DFT results

Crystal  Symmetry  Theory  net magnetic moment μ [μ_B/atom]
Na2B2F4H4  P1  r2SCAN  0.00